Calculated properties

* SnGe [C2/m], +1.6% biaxial strain in the (001) plane: r2SCAN density of states within about 0.2 eV of the Fermi level 0.022 states/eV per atom, energy relative to the unstrained cell 4.494 meV/atom, mean in-plane stress, positive in tension 1.637 GPa
* La6FeCoSn2 [I4mm]: r2SCAN density of states within about 0.2 eV of the Fermi level 0.599 states/eV per atom
* tetragonal dimolybdenum boride [I4/mcm]: PBEsol density of states within about 0.2 eV of the Fermi level 0.691 states/eV per atom
* SrCd2Sb2 [P-3m1]: WC density of states within about 0.2 eV of the Fermi level 0.035 states/eV per atom
* Ni3Au [I4/mmm], lattice fixed to that of Ni3Cu: HSE06 (remark: doubtful: the run may have ended in a false, metastable or unconverged electronic or spin state) density of states within about 0.2 eV of the Fermi level 0.345 states/eV per atom, spin polarisation near the Fermi level -44.49 %, largest spin moment on one atom 0.915 μB
* Y3Ru2Sn [P4/mmm]: WC density of states within about 0.2 eV of the Fermi level 0.447 states/eV per atom
* Pd2Pb [P6_3/mmc], (0001)-plane biaxial strain: +1%: PBEsol (remark: doubtful: the average over energy may be far from the value at the Fermi level itself, and can even change the other way) density of states within about 0.2 eV of the Fermi level 0.487 states/eV per atom
* TiZrTaSe6 [P3m1]: rev-vdW-DF2 density of states within about 0.2 eV of the Fermi level 0.395 states/eV per atom